Calculated properties

Within DFT-r2SCAN, Ir on Zn's site in wurtzite ZnO in P63mc (net spin 1 μB at charge +2 and 2 μB at charge +1) (remark: such barriers missed their lab check, and real ones can be far lower) is found to have a hole capture barrier Eb (classical, CCD, initial charge state q = +1) of 0.01 eV. The iron impurity atom on the (111) facet of platinum in Fm-3m (unreconstructed, with the B step (close-packed, with a triangular microfacet), on the vicinal (332) surface with terraces 12.8 Å wide, one Fe per 8.3 Å of step, with Fe as an adatom on the terrace, in an fcc hollow) was studied in DFT-PBEsol (remark: not checked against measurements; on a coarse k-mesh), where its E − E(adatom at its most stable terrace site) equals 0.01 eV. A complex of P on the N site and an interstitial F atom (P_N–F_i) in α-gallium mononitride (charge +3, C1 symmetry, local vibrational mode: the 3rd highest of 5, mainly a stretch of Ga-P, in a phonon gap) was studied in HSE06 at r2SCAN's lattice (remark: its lab check passed, but had no case like this; the structure may be metastable in r2SCAN), where its harmonic frequency ω equals 475 cm-1. An O atom (neighbours Ga at 1.88 Å (which has 5 O), In at 2.16 Å (5 O), In at 2.20 Å (5 O), Ga at 2.20 Å (5 O); 1.39 Å from the defect) at an O vacancy (charge 0; the missing O was bonded to 2 In and 2 Ga; nearest metals In at 1.8 Å, Ga at 2.1 Å, Ga at 2.1 Å, In at 2.6 Å and Ga at 3.3 Å) in amorphous In-Ga oxide (In:Ga = 1:2) (1 eV broadening, energy scale calibrated to ZnO's measured peak) was studied in r2SCAN with half a core hole (remark: not checked against measurements; a learned potential made the glass), where its O K-edge absorption cross section at the 1st of 2 peaks equals 1.25 Mb and its O K-edge absorption cross section at the 2nd of 2 peaks equals 0.74 Mb. Within r2SCAN+rVV10, the β-Si3N4 (10-10) facet taken from the bare state to a loading of 6.8 adsorbed HBr per nm² (1.32 nm² cell) (remark: a rebuilt layer, which a real surface needn't reach) is found to have a total number of ruptured back bonds in the cell of 6. Within DD-PBE0 on HSE06 geometries, a complex of Be on the Si site and N on the C site (Be_Si–N_C) in 4H-carborundum (4H polytype, charge 0, spin 1/2, on the hexagonal site of C and the hexagonal site of Si, about Cs symmetry, nucleus: C with 4 Si at 1.88 to 1.89 Å, 2.98 Å from the atom with the most spin) is found to have a carbon-13 contact hyperfine coupling of 7.32 MHz, an anisotropic ¹³C HFC A_aniso (A∥ = A_iso + 2A_aniso) of 4.28 MHz and a site spin magnetisation (Voronoi-cell integration) of 0.038 electrons. gaseous CH2SiH3 (name: silylmethyl radical) was studied in binary-encounter-Bethe (BEB) theory on G0W0 levels//ωB97X-D3(BJ) (remark: not checked against measurements), where its electron-impact ionisation rate coefficient for Maxwellian electrons at kT = 2 eV equals 1.7e-16 m³/s, its electron-impact ionisation rate coefficient for Maxwellian electrons at kT = 3 eV equals 1.5e-15 m³/s, its electron-impact ionisation rate coefficient for Maxwellian electrons at kT = 5 eV equals 1e-14 m³/s and its electron-impact ionisation rate coefficient for Maxwellian electrons at kT = 10 eV equals 5.5e-14 m³/s. The reaction O-H* + In(NMe2)3 → O-In(NMe2)2* + HNMe2 (first ligand exchange) on α-cristobalite SiO2(101) with a single-silanol density of 4.9 nm⁻² (1.63 nm² cell) was studied in RPBE//r2SCAN+rVV10 (remark: not checked against measurements; other bonds change too), where its ΔE_rxn (separated reactants → separated products) equals -1.44 eV, its reaction energy ΔE from non-interacting reactants to adsorbed products, desorption not included equals -1.58 eV and its ΔE for desorption of the volatile product equals 0.14 eV. A Zn atom (bonded to 5 O; 3.77 Å from the defect) at interstitial H (charge -1; as H on metal; nearest metals Zn at 1.6 Å, Zn at 1.9 Å, Ga at 2.5 Å, Zn at 2.6 Å and Ga at 3.0 Å) in amorphous 1:1:2 indium-gallium-zinc oxide was studied in DFT-r2SCAN (remark: such values missed their lab check; a learned potential made the glass; usually not the lowest form at this charge; the sign means little, as η is near 1), where its ⁶⁷Zn quadrupolar coupling constant C_Q equals -12.2 MHz and its electric field gradient asymmetry parameter equals 0.92. Within vdW-DF2, OH adsorbed on Co(0001) precovered with 1 ML H in fcc hollows (coverage 1.19 per nm², reacted: OH2 (with H from the surface, unbound)) (remark: not checked against measurements; other products may be lower) is found to have a reaction energy for chemisorption from the gas, with reaction at the surface (negative = exothermic) of -2.76 eV. Within r2SCAN on r2SCAN+rVV10 geometries, a surface O atom (bonded to H and 3 La; donating an H bond to S; 0.7 Å below the adsorbate-free surface's top heavy atom) beside reacted H2S (split into SH (on La) and H (on O)) on hydroxylated hexagonal La2O3(0001) with a surface OH concentration of 10.0 × 10¹⁴ cm⁻² (coverage 0.83 per nm²) (remark: one of several forms of this termination; the surface is metastable, as it has a lower form; other products may be lower) is found to have a Bader charge on O in the ground state of -1.40 e. Within r2SCAN ΔSCF, the nearest metal to an H on metal at an O vacancy holding one H (charge -1; with two electrons trapped on metals) in InGaZnO4 (amorphous) (remark: not checked against measurements; a learned potential made the glass; most sites may ionize in a larger cell; some sites include a lasting rearrangement of the glass; most sites are probably less stable than at charge +1) is found to have a 1σ spread of the In 3d core-level binding-energy shift over 16 sites where that atom is In of 0.27 eV. One impact of a neutral 25 eV Ar atom on freestanding monolayer h-BN (incident along the normal, on a line that passes 0.71 Å from B at the top and 0.73 Å from N at the top, slab at 0 K) was studied in r2SCAN molecular dynamics (remark: not checked against measurements; one trajectory, not a mean), where its number of unhealed bond breaks in the slab equals 0.00. an NbOI2-type monolayer of NbOCl2 (at +4% strain along the halogen-bridged axis with the other axis held, in a form with no polar shift, on the polar form's lattice) was studied in DFT-PBEsol (remark: not checked against measurements), where its E − E_polar equals 29.46 meV per 8-atom cell. A Ga atom (neighbours O at 1.81, 1.82, 1.82 and 1.93 Å; nearest metal Ga at 2.87 Å; 3.09 Å from the defect) at an O vacancy with one H 2.2 Å away (charge 0; as H on metal; the missing O was bonded to 2 Ga and 1 Zn; the metals nearest to the vacant site are Ga at 1.8 Å, Ga at 2.0 Å, Zn at 2.4 Å, Ga at 3.1 Å and Ga at 3.1 Å) in amorphous Ga-Zn-O with Ga:Zn = 5:1 was studied in HSE06 on r2SCAN geometries (remark: not checked against measurements; a learned potential made the glass; this method's Ga and In couplings were 30 to 70% too small in two measured radicals; the isotropic part lacks core polarization; this form is never the stable one in HSE06), where its ⁶⁹Ga isotropic hyperfine coupling constant equals -34.4 MHz, its smallest-magnitude principal component of the ⁶⁹Ga HFC tensor equals -33.4 MHz, its ⁶⁹Ga hyperfine principal value (intermediate in magnitude) equals -34.2 MHz and its gallium-69 principal hyperfine parameter A of largest magnitude equals -35.6 MHz. interstitial H in amorphous In-W oxide (In:W = 5:1) (165-atom sample no. 6) was studied in HSE06 (relaxed in HSE06) (remark: a learned potential made the glass; the activation energy is too high, to judge by measurements on In-Ga-Zn oxides), where its migration energy for long-range transport measured from the global-minimum site, charge state +1 equals 1.58 eV.